When cubic Cs2NaGaBr6 [Fm-3m, #225] (keeping the Cs2NaInBr6 lattice) is calculated with r²SCAN+D3(BJ)-ATM, the calculated minimum direct band gap is 1.988 eV.

We ran optB86b-vdW on RbMgSbI6 [P312] (at 8 GPa) and found that its calculated minimum direct band gap is 2.162 eV.